(100)-oriented CrFeCo₂ surface (I4̄m2, No. 119), 3.5 Å thick layer / DFT-LDA / electronic density of states near the Fermi level (within about 0.2 eV): 1.723 states/eV per atom / spin polarisation in the vicinity of the Fermi level: 3.00 % / largest single-site spin moment (m_max): 3.617 μ_B
NbCu₂ (P6/mmm, No. 191) / WC / electronic density of states near the Fermi level (within about 0.2 eV): 0.297 states/eV per atom / ⟨vF⟩: 5.489 10⁵ m/s